| compound | space group | system | method | remark | result | lab value |
|---|---|---|---|---|---|---|
| In2Al6As7Sb | P3m1, trigonal | - | DFT (r2SCAN) | - | ΔEf -0.48 eV/atom | - |
| Bi4Te3 | R-3m, rhombohedral | - | r2SCAN+D3(BJ) | - | unit-cell parameter a 4.442 angstrom; unit-cell edge length c 86.03 angstrom; density ρ 8.258 g/cm^3; average nearest-neighbour interatomic distance 3.089 angstrom | Bi4Te3 (pilsenite, R-3m): density = 8.45 g/cm³ |
| Hf5Ga3 | P63/mcm, hexagonal | - | DFT (PBEsol) | - | density of states N(E) averaged over approximately EF ± 0.4 eV 0.765 states/eV per atom | - |
| Pt5GeP | P4/mmm, tetragonal | - | HISS | - | computed band-gap energy 0.00 eV | - |
| Ga2Te3 | - | sheet | DFT (r2SCAN) | - | average nearest-neighbour interatomic distance 2.617 angstrom; vertical distance between the top and bottom atoms 4.595 angstrom; unit-cell parameter a 4.023 angstrom; lattice parameter b 11.05 angstrom; mean distance between the Ga site and its first-shell neighbors 2.857 angstrom | - |
| AuSb3O6 | P2/m, monoclinic | - | SevenNet-l3i5+D3(BJ) (machine-learned potential) | - | wavenumber of the lowest-lying optical phonon at the Brillouin zone centre (negative if imaginary) -92.33 1/cm | - |
| HgIn4P4Te | R3m | - | r2SCANh+SOC | - | computed smallest direct gap 0.260 eV | - |
| KSbTe2 | R3m, rhombohedral | - | PET-OMat-S (machine-learned potential) | - | wavenumber of the lowest-lying optical phonon at the Brillouin zone centre (negative if imaginary) 63.64 1/cm | - |
| TiCuB | P-3m1, trigonal | (0001) in-plane biaxial strain of -1.5% | DFT (PBEsol) | doubtful: the average over energy may be far from the value at the Fermi level itself, and can even change the other way | density of states N(E) averaged over approximately EF ± 0.2 eV 0.522 states/eV per atom | - |
| ScGa2 | P6/mmm, hexagonal | - | RPA@r2SCAN | - | ΔEf -0.56 eV/atom | - |
| Cd3Zn5Se4Te4 | R3m, rhombohedral | - | DFT (r2SCAN) | - | computed smallest direct gap 0.492 eV | - |
| In3PbBi | P21/m, monoclinic | - | DFT (PBEsol) | - | volume 27.9 Å³/atom | - |